α-cristobalite SiO2(101) with 4.9 single silanols per nm², band of the symmetric C-H stretch of CH2 bonded to C and Si (one mode per cell) at the reacting site after the step O-H* + Si(nPr)(OMe)3 → O-Si(nPr)(OMe)2* + MeOH, 1.6 nm² cell
functional: rev-vdW-DF2
remark: such values missed their lab check in r2SCAN+rVV10; the product may have lower forms
ω_harm: 2916 cm⁻¹